Relaxed structures from a DFT study of these cases:
- an O vacancy with added 2 H near the interface of amorphous Al2O3 on amorphous SiO2
- an O vacancy near the interface of amorphous Al2O3 on amorphous SiO2

They can include metastable forms and reference structures, such as a clean host or a free molecule. Learned potentials proposed many of the starting structures, and made any amorphous part.

A periodic cell (Al52H2O147Si35), relaxed in r2SCAN:
236
Lattice="11 0 0 0 11 0 0 0 24.3453" pbc="T T T"
Al 2.389 8.68 0.035
Al 5.347 0.976 0.148
Al 2.527 2.92 0.139
Si 7.153 7.396 0.17
O 3.013 6.126 0.293
O 4.204 8.645 0.254
O 1.071 1.972 0.389
Si 8.947 5.165 0.43
O 4.082 2.15 0.508
Al 6.043 4.802 0.554
O 2.554 10.361 0.683
Al 1.028 0.242 0.808
Al 10.554 2.83 0.878
O 7.694 4.352 1.14
O 8.115 8.36 1.111
O 9.444 1.586 1.18
O 6.128 6.539 1.162
Al 9.874 7.783 1.191
O 1.917 8.019 1.621
O 9.556 6.072 1.681
O 5.18 0.21 1.763
O 2.638 3.675 1.792
Al 4.163 9.754 1.773
Al 2.421 6.341 1.915
O 5.455 4.077 2.024
Al 4.181 2.935 2.167
O 10.942 3.591 2.437
O 10.575 8.559 2.542
O 0.713 10.871 2.531
Al 8.518 1.305 2.568
O 5.654 8.637 2.572
Al 7.375 9.152 2.649
O 7.52 10.872 2.774
Al 5.43 6.872 2.888
Al 1.361 9.186 2.873
Al 7.103 4.127 2.967
Al 10.337 5.18 3.029
O 1.234 5.592 3.015
O 7.104 2.297 3.146
Al 1.551 3.719 3.225
O 3.695 6.521 3.201
O 3.144 9.79 3.23
Al 5.921 0.899 3.28
O 4.429 2.039 3.656
O 8.726 4.427 3.687
O 8.302 8.274 3.822
Al 0.362 0.876 3.924
O 9.649 1.401 3.941
O 6.313 5.628 3.86
O 1.658 2.045 3.955
Al 10.199 8.043 4.231
O 10.168 6.28 4.409
O 2.797 4.121 4.47
O 1.033 8.476 4.472
O 5.512 10.838 4.652
Al 2.956 5.833 4.772
Al 3.857 10.222 4.778
Al 3.171 2.356 5.009
Al 8.973 5.235 5.3
Al 9.42 2.404 5.378
O 10.849 3.425 5.421
O 6.021 7.89 5.445
O 0.287 10.901 5.425
Al 7.856 8.273 5.547
O 3.011 0.536 5.639
Al 6.123 6.045 5.665
O 3.495 8.748 5.708
O 4.295 5.917 5.899
O 9.765 8.586 5.88
O 7.895 6.439 5.994
Al 1.802 8.324 6.016
O 7.9 10.082 5.956
O 8.403 3.679 6.104
Al 6.447 0.017 6.196
O 1.79 6.562 6.241
H 10.918 6.058 6.264
Al 9.646 10.384 6.328
Al 1.587 0.145 6.589
O 6.531 1.651 6.622
O 9.516 1.222 6.667
O 3.467 3.003 6.717
O 6.006 4.539 6.799
O 10.241 5.557 6.788
Al 4.846 8.296 6.811
Al 7.057 3.179 7.106
Al 10.933 3.838 7.082
O 5.552 9.91 7.172
Al 4.296 4.605 7.266
O 1.58 9.512 7.385
O 1.217 1.443 7.707
O 1.463 4.231 7.755
Al 1.795 5.929 8.008
O 9.935 10.395 8.126
Al 10.425 1.204 8.302
Al 2.477 2.796 8.262
Al 9.593 6.471 8.298
O 10.075 3.026 8.4
O 3.506 5.883 8.393
Al 6.738 7.264 8.499
O 8.506 7.89 8.508
O 3.936 8.786 8.508
O 0.339 6.849 8.651
O 7.329 3.397 8.905
Al 5.512 9.706 8.94
O 4.254 3.654 8.993
Al 2.38 9.366 9.01
Al 8.751 9.568 9.158
O 7.204 10.412 9.206
Al 8.987 4.055 9.362
O 4.957 0.218 9.702
Al 5.83 3.678 9.837
O 6.09 8.161 9.883
O 1.918 2.682 9.956
O 2.377 10.811 10.005
O 10.798 0.925 10.131
Al 3.727 5.319 10.17
O 1.78 5.407 10.21
O 1.909 8.175 10.324
O 5.639 5.338 10.379
H 8.159 6.186 10.43
Al 0.726 6.833 10.409
Al 6.622 0.64 10.457
Al 1.522 1.185 10.805
O 8.259 1.205 10.837
O 9.373 9.788 10.762
O 9.738 4.115 10.945
Si 9.579 0.33 11.127
O 5.923 2.435 11.102
Al 3.984 10.818 11.123
O 7.81 6.681 11.204
O 4.004 6.833 11.2
Al 1.531 3.889 11.304
Al 5.87 7.006 11.251
O 10.333 7.23 11.276
Si 2.94 7.968 11.648
O 3.332 4.106 11.711
O 3.669 9.318 11.938
O 5.792 10.904 11.906
O 3.051 0.969 12.083
O 0.879 2.299 12.178
O 7.564 4.005 12.303
Si 9.095 7.051 12.253
Si 9.156 4.246 12.451
O 10.109 0.54 12.648
Si 6.425 2.946 12.614
O 0.898 4.898 12.617
O 1.94 7.323 12.736
O 6.061 7.693 12.851
O 9.284 5.707 13.124
O 8.601 8.238 13.2
Si 10.719 1.906 13.287
Si 3.692 3.992 13.314
O 9.69 3.115 13.436
O 5.292 3.81 13.383
Si 6.089 0.224 13.468
O 6.879 1.655 13.479
Si 1.626 5.942 13.581
Si 3.224 1.083 13.713
Si 7.098 8.394 13.849
O 3.063 2.666 14.028
O 3.064 5.292 14.058
O 6.879 9.999 14.114
O 4.66 0.507 14.166
O 2.151 0.161 14.477
O 0.11 1.622 14.817
O 0.667 6.383 14.78
O 7.089 7.719 15.31
Si 1.051 0.574 15.595
O 0.251 10.307 16.141
Si 10.984 6.483 16.227
O 9.8 5.4 16.464
O 10.339 7.95 16.47
O 1.785 1.29 16.817
Si 6.887 7.819 16.903
O 1.151 6.241 17.303
O 5.416 7.246 17.25
Si 10.695 9.302 17.277
O 7.094 9.397 17.351
O 7.821 6.71 17.621
O 8.182 1.168 17.652
O 1.698 3.702 17.706
Si 8.859 5.492 17.794
O 3.212 8.268 17.912
O 8.206 3.993 17.992
Si 1.861 2.17 18.146
O 9.458 9.949 18.066
Si 7.98 10.567 18.114
Si 1.877 5.198 18.28
O 3.438 5.633 18.268
Si 4.229 7.059 18.297
O 0.737 8.974 18.448
Si 8.038 2.502 18.64
O 3.305 1.945 18.849
O 9.787 6.02 19.018
Si 2.231 8.947 18.995
O 0.754 1.651 19.236
O 6.557 2.267 19.285
O 2.696 10.447 19.274
O 7.308 10.736 19.589
O 1.153 5.207 19.74
O 4.732 7.211 19.845
Si 3.36 0.744 19.94
O 9.089 2.429 19.898
Si 6.378 0.928 20.206
O 4.865 0.416 20.289
Si 10.712 5.716 20.314
O 2.34 8.043 20.333
Si 0.823 1.36 20.849
O 9.778 4.693 21.138
Si 3.687 7.502 21.062
O 2.41 1.175 21.204
Si 9.622 3.12 21.281
O 10.993 0.082 21.362
O 0.022 6.857 21.38
O 0.121 2.591 21.616
O 6.735 1.282 21.705
O 4.316 8.701 21.946
O 3.422 6.22 21.983
O 9.941 8.965 22.239
O 8.617 2.821 22.506
Si 0.062 7.853 22.635
Si 10.171 10.501 22.649
O 8.755 0.226 22.896
Si 7.768 1.5 22.911
O 1.568 8.376 22.922
O 2.59 4.001 23.18
Si 3.521 5.305 23.315
Si 5.08 9.126 23.273
O 6.464 8.28 23.395
O 5.224 10.689 23.375
O 5.078 4.864 23.518
O 8.064 6.213 23.853
O 10.977 10.485 24.041
O 10.574 7.286 24.067
O 6.877 1.739 24.231
O 10.079 4.205 24.253

A periodic cell (Al52H2O147Si35, charge +4), relaxed in HSE06:
236
Lattice="11 0 0 0 11 0 0 0 24.3453" pbc="T T T"
Al 5.451 1.009 0.062
Al 2.571 2.865 0.086
O 2.961 6.321 0.17
Si 7.179 7.433 0.223
O 4.205 8.745 0.338
O 1.097 1.95 0.357
Si 8.971 5.173 0.41
O 4.131 2.11 0.498
Al 6.099 4.861 0.55
O 2.29 10.273 0.56
Al 0.795 0.222 0.712
Al 10.607 2.842 0.84
Al 9.981 7.737 1.11
O 9.609 1.527 1.247
O 7.725 4.369 1.165
O 6.139 6.62 1.248
O 8.198 8.299 1.199
Al 3.784 10.134 1.452
O 1.912 7.934 1.633
O 5.212 0.143 1.673
O 2.69 3.662 1.746
O 9.623 6.053 1.668
Al 2.523 6.31 1.906
O 5.496 4.079 2.002
Al 4.234 2.917 2.138
O 0.021 3.64 2.398
Al 8.55 1.253 2.532
O 10.614 8.466 2.513
O 0.651 10.855 2.49
Al 1.336 9.187 2.74
Al 7.737 9.063 2.764
O 7.581 10.784 2.766
Al 7.149 4.025 2.942
Al 10.322 5.141 3.023
Al 5.553 6.688 2.962
O 7.106 2.205 3.067
O 3.143 9.857 3.077
Al 5.944 0.795 3.191
Al 1.615 3.665 3.173
O 1.443 5.567 3.157
O 3.81 6.479 3.173
O 4.412 1.917 3.594
O 6.352 8.172 3.551
O 8.761 4.376 3.667
Al 0.302 0.82 3.888
O 9.621 1.391 3.973
O 6.281 5.403 3.963
O 1.541 2.038 4.052
O 8.697 8.432 4.086
Al 10.378 7.92 4.279
O 2.892 3.971 4.412
O 1.09 8.534 4.382
O 10.256 6.173 4.465
Al 2.878 5.714 4.626
Al 3.846 10.247 4.618
O 5.551 10.709 4.575
Al 3.16 2.291 4.979
Al 7.331 8.178 5.207
Al 9.164 5.009 5.335
Al 9.352 2.32 5.433
O 0.244 10.808 5.404
O 3.027 0.516 5.584
O 10.562 3.61 5.636
O 3.496 8.792 5.612
Al 5.933 5.736 5.688
O 7.838 6.311 5.75
O 4.172 5.636 5.863
Al 1.784 8.32 5.925
O 8.221 3.553 6.035
O 7.891 9.801 5.998
O 1.812 6.567 6.051
Al 6.502 10.925 6.092
O 5.94 7.524 6.222
O 10.222 8.375 6.212
Al 9.658 10.217 6.315
Al 1.598 0.085 6.495
O 6.455 1.555 6.452
O 9.444 1.059 6.658
H 7.926 6.296 6.711
O 3.335 2.99 6.882
Al 4.641 8.48 6.888
O 5.961 4.465 6.983
Al 6.968 3.022 7.072
O 5.556 9.949 7.15
O 9.692 5.556 7.184
Al 10.518 4.008 7.338
Al 4.207 4.548 7.369
O 1.701 9.497 7.352
Al 9.987 7.261 7.554
O 1.142 1.312 7.653
Al 1.704 5.922 7.691
O 1.173 4.259 7.781
Al 2.092 2.76 8.146
O 9.966 10.259 8.131
Al 10.434 1.037 8.222
O 3.31 5.883 8.34
O 9.997 2.785 8.515
O 0.476 6.995 8.476
O 8.629 7.848 8.649
O 4.048 8.781 8.563
O 7.33 2.991 8.852
Al 5.644 9.851 8.892
Al 2.45 9.371 8.979
O 7.269 10.632 9.134
O 4.425 3.984 9.204
Al 8.706 9.622 9.166
O 6.628 5.532 9.645
Al 7.383 7.035 9.648
O 5.011 0.316 9.68
Al 6.075 3.917 9.709
Al 8.859 2.968 9.822
O 1.923 2.684 9.912
O 6.248 8.375 9.941
O 2.471 10.781 10.014
O 10.888 0.788 10.121
Al 3.477 5.255 10.102
Al 0.686 6.865 10.24
O 1.653 5.402 10.289
O 1.952 8.16 10.262
Al 6.637 0.879 10.386
O 8.449 1.414 10.671
Al 1.598 1.174 10.807
O 9.185 9.864 10.81
O 9.615 4.102 10.908
Si 9.661 0.336 11.139
O 6.129 2.697 11.072
O 4.122 6.756 11.076
Al 4.055 10.865 11.087
O 7.989 6.807 11.328
O 10.467 7.423 11.265
Al 1.493 3.885 11.364
Si 2.937 7.836 11.531
Al 5.448 8.027 11.476
O 3.975 9.112 11.644
O 3.286 4.148 11.708
H 7.56 5.999 11.683
O 5.905 0.055 11.864
O 3.058 0.867 12.11
O 0.875 2.283 12.135
Si 9.315 7.215 12.335
O 7.599 4.299 12.443
Si 9.239 4.349 12.487
Si 6.468 3.18 12.645
O 10.068 0.59 12.657
O 0.881 4.87 12.692
O 2.052 7.303 12.714
O 6.223 8.05 12.955
O 9.469 5.815 13.095
Si 10.745 1.93 13.312
Si 3.674 4.045 13.317
O 5.28 3.992 13.333
O 8.812 8.374 13.297
O 6.924 1.856 13.433
O 9.707 3.14 13.399
Si 6.215 0.391 13.458
Si 1.608 5.957 13.625
Si 3.284 1.075 13.751
O 3.133 2.665 13.967
Si 7.331 8.643 13.971
O 4.755 0.527 14.114
O 3.036 5.306 14.09
O 7.144 10.265 14.084
O 2.225 0.163 14.514
O 0.642 6.528 14.736
O 0.19 1.63 14.794
O 7.224 7.935 15.375
Si 1.108 0.585 15.636
Si 10.973 6.553 16.222
O 0.281 10.34 16.155
O 9.776 5.474 16.38
O 10.341 8.013 16.488
O 1.853 1.333 16.808
Si 6.927 7.906 16.975
O 1.179 6.244 17.217
O 5.441 7.325 17.192
Si 10.715 9.35 17.314
O 7.108 9.459 17.466
O 8.17 1.208 17.635
O 7.829 6.744 17.626
O 1.734 3.727 17.657
Si 8.853 5.506 17.735
O 8.193 4.016 17.897
O 3.23 8.301 17.892
Si 1.899 2.215 18.149
O 9.493 10.025 18.09
Si 1.923 5.226 18.211
O 3.479 5.673 18.181
Si 4.259 7.099 18.244
Si 8.014 10.639 18.179
O 0.764 8.986 18.459
Si 8.025 2.554 18.599
O 3.333 2.007 18.861
O 9.82 5.971 18.942
Si 2.268 8.993 18.981
O 0.781 1.675 19.212
O 2.707 10.506 19.208
O 6.55 2.335 19.26
O 1.213 5.25 19.67
O 7.381 10.855 19.664
O 9.091 2.498 19.841
O 4.771 7.229 19.796
Si 3.381 0.775 19.913
O 4.885 0.415 20.238
Si 6.365 1.015 20.196
Si 10.759 5.717 20.228
O 2.413 8.128 20.34
Si 0.839 1.333 20.814
Si 3.734 7.492 21.011
O 9.88 4.705 21.116
O 2.425 1.172 21.186
Si 9.653 3.141 21.224
O 0.039 6.902 21.246
O 0.037 0.031 21.323
O 0.11 2.534 21.6
O 6.602 1.44 21.718
O 3.423 6.179 21.888
O 4.364 8.576 22.04
O 9.87 8.928 22.154
O 8.629 2.868 22.449
Si 0.005 7.831 22.533
Si 10.093 10.47 22.523
O 8.691 0.246 22.658
Si 7.771 1.551 22.803
O 1.487 8.341 22.92
O 2.607 4.043 23.229
Si 3.52 5.353 23.256
Si 5.082 9.16 23.312
O 5.111 10.73 23.342
O 6.508 8.411 23.539
O 5.062 4.97 23.583
O 7.982 6.191 23.897
O 10.478 7.182 23.939
O 10.733 10.443 24.004
O 7.003 1.705 24.228
O 10.07 4.186 24.238
Al 2.428 8.335 24.323

A periodic cell (Al52H2O147Si35, charge +3, net moment 1 μB), relaxed in HSE06:
236
Lattice="11 0 0 0 11 0 0 0 24.3453" pbc="T T T"
Al 5.445 1.021 0.087
Al 2.571 2.885 0.081
O 2.953 6.341 0.157
Si 7.189 7.454 0.243
O 4.21 8.757 0.34
O 1.091 1.972 0.361
Si 8.963 5.183 0.432
O 4.126 2.124 0.515
O 2.322 10.309 0.549
Al 6.087 4.882 0.586
Al 0.819 0.24 0.729
Al 10.594 2.856 0.85
Al 9.986 7.748 1.139
O 7.717 4.39 1.186
O 8.206 8.322 1.216
O 9.591 1.546 1.261
O 6.141 6.643 1.256
Al 3.797 10.14 1.476
O 1.898 7.966 1.619
O 5.228 0.146 1.687
O 2.678 3.704 1.712
O 9.625 6.064 1.68
Al 2.513 6.337 1.894
O 5.492 4.097 2.03
Al 4.213 2.956 2.158
O 0.003 3.671 2.391
O 10.604 8.485 2.541
O 0.666 10.861 2.497
Al 8.559 1.276 2.573
Al 7.749 9.085 2.792
Al 1.334 9.187 2.771
O 7.591 10.806 2.79
Al 7.157 4.053 2.98
Al 5.552 6.734 2.977
O 7.109 2.228 3.094
Al 1.603 3.692 3.144
Al 10.305 5.159 3.057
O 1.426 5.601 3.14
O 3.806 6.513 3.146
O 3.156 9.852 3.089
Al 5.942 0.815 3.217
O 6.348 8.222 3.541
O 4.413 1.925 3.58
O 8.765 4.402 3.706
Al 0.318 0.824 3.907
O 9.641 1.411 3.993
O 1.541 2.061 4.006
O 6.318 5.455 3.956
O 8.693 8.428 4.114
O 2.907 3.995 4.326
Al 10.378 7.929 4.319
O 1.096 8.517 4.391
O 10.257 6.186 4.494
Al 2.865 5.739 4.605
Al 3.847 10.247 4.645
O 5.555 10.757 4.626
Al 3.146 2.312 4.952
Al 7.332 8.198 5.244
Al 9.185 5.028 5.414
O 0.274 10.819 5.418
Al 9.389 2.329 5.472
O 3.013 0.528 5.552
O 3.448 8.814 5.638
O 10.603 3.606 5.652
Al 5.954 5.763 5.684
O 4.193 5.607 5.776
O 7.85 6.344 5.849
O 8.225 3.545 6.03
Al 1.718 8.337 5.975
O 7.909 9.816 6.026
O 1.856 6.577 6.082
O 5.881 7.546 6.139
O 10.284 8.38 6.241
Al 6.506 10.928 6.165
Al 9.684 10.224 6.376
Al 1.619 0.132 6.523
O 6.503 1.534 6.643
O 9.501 1.063 6.678
O 3.347 2.956 6.709
H 7.807 6.348 6.832
Al 4.595 8.457 6.898
O 5.959 4.471 6.958
Al 6.996 3.066 7.119
Al 4.201 4.501 7.233
O 9.8 5.53 7.182
O 5.553 9.901 7.172
Al 10.67 4.006 7.355
O 1.674 9.545 7.38
Al 9.987 7.244 7.6
O 1.226 1.366 7.7
O 1.328 4.257 7.797
Al 1.819 5.941 7.753
Al 2.34 2.795 8.226
O 9.982 10.29 8.182
Al 10.497 1.069 8.252
O 3.496 5.914 8.269
O 9.991 2.811 8.492
O 0.547 7.013 8.458
O 3.979 8.778 8.566
O 8.654 7.847 8.66
O 7.284 3.192 8.918
Al 5.632 9.765 8.914
O 4.164 3.673 8.982
Al 2.4 9.403 9.006
Al 8.739 9.548 9.208
O 7.266 10.525 9.185
Al 7.062 6.772 9.415
O 5.014 0.254 9.683
Al 5.774 3.7 9.731
Al 8.845 3.011 9.797
O 6.146 8.275 9.924
O 1.899 2.688 9.953
Al 3.764 5.384 10.048
O 5.736 5.424 10.031
O 2.454 10.818 10.04
O 10.89 0.839 10.145
O 1.819 5.466 10.203
Al 0.714 6.84 10.217
O 1.862 8.246 10.329
Al 6.644 0.75 10.408
O 8.419 1.428 10.625
Al 1.585 1.206 10.848
O 9.213 9.893 10.843
O 9.732 4.059 10.873
Si 9.651 0.378 11.132
O 5.968 2.509 11.072
O 7.846 6.598 11.119
O 10.362 7.304 11.122
Al 4.034 10.87 11.085
O 3.995 6.854 11.176
Al 1.607 3.944 11.283
Al 5.376 8.005 11.481
H 7.398 5.843 11.553
Si 2.845 7.937 11.603
O 3.401 4.15 11.665
O 3.926 9.173 11.703
O 5.917 10.944 11.878
O 3.093 0.908 12.119
Si 9.161 7.106 12.131
O 0.926 2.313 12.19
O 7.628 4.092 12.217
Si 9.25 4.293 12.412
Si 6.455 3.068 12.584
O 0.928 4.946 12.574
O 10.042 0.658 12.653
O 1.966 7.417 12.803
O 9.35 5.774 13.004
O 6.13 7.966 12.974
O 8.691 8.279 13.101
Si 10.769 1.965 13.318
O 5.357 3.963 13.33
Si 3.745 4.066 13.277
O 6.947 1.774 13.401
O 9.748 3.19 13.433
Si 6.22 0.316 13.457
Si 1.622 5.977 13.587
Si 3.317 1.111 13.75
Si 7.293 8.556 13.916
O 3.195 2.704 13.973
O 3.074 5.338 14.014
O 4.773 0.522 14.125
O 7.125 10.177 14.097
O 2.249 0.21 14.519
O 0.637 6.404 14.745
O 0.173 1.625 14.811
O 7.279 7.861 15.341
Si 1.119 0.599 15.632
O 0.33 10.323 16.145
Si 10.985 6.52 16.218
O 9.787 5.45 16.412
O 10.367 7.995 16.454
O 1.84 1.347 16.822
Si 6.953 7.888 16.934
O 1.186 6.257 17.237
O 5.457 7.333 17.172
Si 10.742 9.329 17.286
O 7.138 9.45 17.405
O 8.2 1.202 17.623
O 7.834 6.738 17.635
O 1.767 3.745 17.674
Si 8.861 5.504 17.757
O 8.199 4.015 17.923
O 3.262 8.335 17.892
O 9.516 10.01 18.056
Si 8.036 10.623 18.139
Si 1.911 2.229 18.156
Si 1.939 5.246 18.227
O 3.492 5.705 18.199
Si 4.285 7.126 18.241
O 0.775 8.96 18.447
Si 8.042 2.54 18.598
O 3.348 2.002 18.86
O 9.823 5.988 18.962
Si 2.275 8.994 18.98
O 0.796 1.706 19.229
O 6.563 2.305 19.242
O 2.678 10.514 19.227
O 7.385 10.819 19.621
O 1.222 5.264 19.684
O 9.105 2.482 19.843
O 4.804 7.26 19.791
Si 3.387 0.774 19.916
O 4.891 0.389 20.214
Si 6.378 0.979 20.17
Si 10.766 5.726 20.243
O 2.434 8.12 20.332
Si 0.855 1.348 20.827
Si 3.764 7.507 21.011
O 9.885 4.701 21.112
O 2.443 1.19 21.193
Si 9.656 3.139 21.226
O 0.054 0.042 21.322
O 0.042 6.9 21.275
O 0.112 2.539 21.618
O 6.624 1.399 21.689
O 3.461 6.189 21.881
O 4.383 8.597 22.038
O 9.887 8.947 22.159
O 8.614 2.874 22.434
Si 0.021 7.851 22.549
Si 10.115 10.488 22.532
O 8.713 0.261 22.67
Si 7.768 1.551 22.796
O 1.507 8.371 22.903
O 2.625 4.053 23.21
Si 3.529 5.369 23.26
Si 5.092 9.176 23.323
O 5.121 10.747 23.35
O 6.518 8.427 23.55
O 5.068 4.985 23.603
O 8.002 6.22 23.913
O 10.509 7.224 23.965
O 10.764 10.469 24.005
O 6.987 1.725 24.206
O 10.049 4.193 24.236
Al 2.427 8.386 24.322

A periodic cell (Al52H2O147Si35, charge +2), relaxed in HSE06:
236
Lattice="11 0 0 0 11 0 0 0 24.3453" pbc="T T T"
Al 5.351 1.068 0.057
Al 2.471 2.929 0.073
Al 2.373 8.494 0.051
O 2.9 6.399 0.246
Si 7.13 7.467 0.236
O 1.014 1.992 0.361
O 4.035 2.176 0.429
Si 8.91 5.232 0.433
O 4.177 8.79 0.358
Al 5.992 4.841 0.536
O 2.352 10.373 0.603
Al 0.841 0.264 0.769
Al 10.527 2.874 0.866
O 7.649 4.405 1.135
O 6.043 6.581 1.131
O 9.471 1.59 1.216
Al 9.872 7.782 1.252
O 8.112 8.337 1.252
Al 3.821 10.109 1.583
O 5.13 0.301 1.707
O 2.625 3.674 1.725
O 9.481 6.077 1.746
O 1.887 8.101 1.728
O 5.455 4.025 2.003
Al 2.391 6.43 1.955
Al 4.145 2.915 2.112
Al 8.493 1.254 2.524
O 10.905 3.544 2.482
O 10.553 8.506 2.65
O 0.606 10.968 2.554
Al 5.424 6.895 2.835
Al 7.428 9.139 2.788
O 7.459 10.886 2.75
Al 7.073 4.2 2.912
O 1.153 5.589 2.852
O 5.812 8.56 2.888
Al 1.256 9.28 2.914
Al 10.32 5.169 3.028
Al 1.573 3.806 3.133
Al 5.888 0.905 3.246
O 3.709 6.515 3.229
O 3.069 9.966 3.166
O 7.164 2.328 3.285
O 4.364 2.004 3.61
O 8.723 4.308 3.72
O 6.375 5.695 3.743
Al 0.252 1.08 3.873
O 9.486 1.389 4.032
O 1.517 2.232 4.069
O 8.424 8.506 4.084
O 2.854 4.149 4.345
Al 10.219 7.976 4.383
O 10.238 6.181 4.479
O 0.951 8.686 4.593
Al 3.851 10.366 4.674
O 5.561 10.887 4.664
Al 8.517 2.82 4.849
Al 3.248 5.747 4.836
Al 3.114 2.418 5.022
O 0.098 0.226 5.455
Al 9.151 5.197 5.538
O 2.905 0.572 5.556
Al 6.369 5.766 5.571
O 3.566 8.846 5.568
Al 7.863 8.184 5.728
O 9.943 3.518 5.792
O 7.342 3.982 5.756
O 4.635 5.44 5.872
O 7.972 6.415 5.892
Al 9.391 0.381 5.969
O 6.079 7.672 5.964
Al 1.92 8.326 5.973
O 8.04 1.54 6.087
O 2.102 6.562 6.094
Al 6.409 0.275 6.227
O 9.806 8.177 6.175
O 8.052 10.068 6.273
Al 1.506 0.158 6.535
O 3.259 3.101 6.709
O 5.657 1.688 6.818
Al 4.798 8.52 6.76
Al 6.81 2.905 7.135
O 5.707 9.947 7.148
O 9.758 5.481 7.315
O 1.628 9.533 7.324
Al 10.49 3.895 7.419
Al 4.248 4.479 7.384
Al 9.917 7.206 7.63
O 1.291 1.4 7.734
O 1.17 4.193 7.734
O 9.859 0.137 7.755
O 5.921 4.305 7.835
Al 1.753 5.858 7.805
Al 8.583 9.981 8.018
Al 2.338 2.842 8.306
O 3.413 5.802 8.328
O 0.515 7.032 8.426
O 4.001 8.752 8.376
O 8.794 8.296 8.539
O 9.884 2.734 8.608
Al 10.853 1.26 8.754
Al 5.561 9.698 8.898
O 7.225 2.62 8.989
H 8.277 4.912 9.033
Al 2.452 9.366 8.969
O 3.864 3.548 9.121
O 7.31 10.455 9.105
Al 5.692 3.661 9.535
O 4.983 0.207 9.569
H 8.184 5.165 9.735
O 1.504 2.536 9.943
O 6.152 8.321 9.89
Al 8.725 2.924 10.015
O 2.461 10.809 9.965
Al 7.9 8.531 10.118
Al 6.598 0.87 10.192
Al 3.586 5.202 10.185
O 1.631 5.359 10.177
Al 0.73 6.87 10.249
O 10.888 0.455 10.343
O 1.931 8.197 10.259
O 5.532 5.203 10.382
O 8.434 1.24 10.693
O 5.79 2.438 10.947
O 8.963 9.658 10.942
Al 1.614 1.071 10.989
O 10.067 3.784 10.967
O 7.882 6.942 10.955
O 3.98 6.802 11.063
Al 5.862 6.904 11.092
Al 4.095 10.803 11.066
Si 9.514 0.104 11.241
O 10.38 7.163 11.227
Al 1.218 3.855 11.272
Si 2.962 7.941 11.588
O 3.128 4.03 11.66
O 5.909 10.968 11.706
O 7.794 3.67 11.756
O 3.732 9.283 11.831
O 3.122 0.919 12.064
Si 9.062 6.971 12.122
O 0.834 2.094 12.318
Si 6.408 2.983 12.368
Si 9.314 4.097 12.392
O 1.954 7.268 12.646
O 0.765 4.839 12.673
O 6.092 7.635 12.704
O 9.903 0.429 12.76
O 9.092 5.569 12.917
O 5.37 3.992 13.084
Si 3.723 4.004 13.188
O 8.642 8.062 13.221
Si 6.18 0.225 13.294
O 6.842 1.731 13.302
Si 10.639 1.748 13.394
O 9.641 3.01 13.501
Si 1.595 5.917 13.533
Si 3.342 1.061 13.705
Si 7.101 8.338 13.741
O 7.007 9.987 13.852
O 4.758 0.377 14.036
O 3.323 2.646 13.985
O 3.046 5.258 13.96
O 2.231 0.227 14.492
O 0.66 6.423 14.724
O 0.028 1.443 14.901
O 6.936 7.79 15.237
Si 1.137 0.543 15.65
Si 10.995 6.508 16.186
O 0.494 10.215 16.229
O 9.813 5.422 16.421
O 10.349 7.966 16.46
O 1.829 1.384 16.801
Si 6.849 7.872 16.843
O 1.183 6.253 17.227
O 5.394 7.327 17.276
Si 10.728 9.287 17.303
O 7.114 9.44 17.286
O 7.804 6.74 17.49
O 8.153 1.214 17.575
Si 8.835 5.53 17.724
O 1.668 3.744 17.759
O 8.178 4.034 17.924
O 3.164 8.291 17.953
O 9.48 10.033 17.972
Si 7.986 10.616 18.044
Si 1.855 2.213 18.165
Si 1.873 5.254 18.267
O 3.437 5.674 18.283
Si 4.211 7.107 18.313
Si 8.004 2.543 18.562
O 0.668 8.914 18.55
O 3.291 1.999 18.878
O 9.728 6.069 18.973
Si 2.187 8.98 19.028
O 0.745 1.634 19.223
O 6.524 2.297 19.211
O 2.627 10.501 19.227
O 7.314 10.788 19.524
O 1.126 5.341 19.708
O 9.055 2.458 19.821
Si 3.335 0.761 19.919
O 4.714 7.261 19.864
Si 6.346 0.957 20.121
O 4.847 0.396 20.215
Si 10.663 5.78 20.263
O 2.344 8.152 20.407
Si 0.801 1.337 20.832
O 9.776 4.706 21.07
Si 3.675 7.54 21.073
O 2.39 1.169 21.202
Si 9.605 3.139 21.192
O 10.987 0.064 21.395
O 10.934 6.881 21.387
O 6.65 1.349 21.637
O 0.081 2.576 21.568
O 3.354 6.242 21.957
O 4.313 8.643 22.065
O 9.838 8.958 22.257
O 8.595 2.862 22.428
Si 10.076 10.5 22.621
Si 10.963 7.854 22.651
O 8.672 0.263 22.793
Si 7.724 1.556 22.798
O 1.452 8.386 22.979
O 2.418 4.151 23.26
Si 3.395 5.415 23.326
Si 5.054 9.2 23.34
O 5.115 10.768 23.346
O 6.478 8.445 23.531
O 4.913 4.909 23.601
O 7.998 6.273 23.887
O 10.479 7.266 24.097
O 10.761 10.483 24.079
O 6.884 1.802 24.168
O 10.025 4.247 24.283
